Simulation summary

compound, space group, method, remark, mean AM spin splitting at the HSE06 level [eV]
Fe(OH)₂F, No. 9, a study of an altermagnet's splitting in HSE06 (with r2SCAN's k-mesh correction), -, 0.046
TlCrCl3, Cc, a study of an altermagnet's splitting in HSE06 (with r2SCAN+U's k-mesh correction), -, 0.081
NaMoF₆, No. 225, a test of r2SCAN's magnetic order (no splitting calculated), -, 0.000
LiMnBr₃, No. 182, a study of an altermagnet's splitting in HSE06 (with r2SCAN+U+rVV10's k-mesh correction), -, 0.042
alpha-FeSO4, Cmcm, a test of r2SCAN's magnetic order (no splitting calculated), -, 0.000
VBr₂Cl, No. 70, a study of an altermagnet's splitting in HSE06 (with r2SCAN+U+rVV10's k-mesh correction), -, 0.046
PbVO₃, No. 62, a study of an altermagnet's splitting in HSE06 (with r2SCAN+U's k-mesh correction), from a coarse k-mesh, 0.011
CoVO(PO₄), No. 15, a test of r2SCAN+rVV10's magnetic order (no splitting calculated), -, 0.000
FeO, No. 88, a test of r2SCAN+U's magnetic order (no splitting calculated), -, 0.000
Ba₄Cu₃SnO₉, No. 223, a study of an altermagnet's splitting in HSE06 (with r2SCAN's k-mesh correction), from a coarse k-mesh, 0.023
Nd₂NiO₄, No. 64, a study of an altermagnet's splitting in HSE06 (with r2SCAN+U's k-mesh correction), from a coarse k-mesh, 0.015
MnFeO₃, No. 9, a study of an altermagnet's splitting in HSE06 (with r2SCAN+U's k-mesh correction), from a coarse k-mesh, 0.062
AgCo2SeCl3, R-3m, a test of r2SCAN's magnetic order (no splitting calculated), -, 0.000
CoF2, Pa-3, a study of an altermagnet's splitting in HSE06 (with r2SCAN+U's k-mesh correction), from a coarse k-mesh, 0.016
BeFe₂SCl₄, No. 141, a study of an altermagnet's splitting in HSE06 (with r2SCAN+U's k-mesh correction), -, 0.060
CsCr₂Cl₄F₃, No. 141, a study of an altermagnet's splitting in HSE06 (with r2SCAN+U+rVV10's k-mesh correction), -, 0.038